Simulation summary

crystal; symmetry; case; functional; remark; result
ordered In₀.₂₅Ga₀.₇₅As₀.₇₅Sb₀.₂₅; Cm; -; PBE+D3; doubtful: it includes the strain energy of another functional's geometry; formation enthalpy -0.3 eV per atom
yttrium scandium indium nitride YSc₂In₂N₅; Immm; -; DFT-PBEsol; -; "computed max. energy gap near EF 0.990 eV; computed gap between the highest occupied and lowest unoccupied levels 0.990 eV"
nickel silicide NiSi₂; Fm3̄m; (110) face, t_film = 3.8 Å; DFT (LDA); -; density of states within about 0.2 eV of the Fermi energy 0.343 states/eV per atom
indium aluminum gallium antimonide In₄AlGaSb₆; Pm; -; DFT-r2SCAN; -; "average nearest-neighbor distance around Ga (CN = 4) 2.699 Å; average nearest-neighbor distance around Al (CN = 4) 2.707 Å"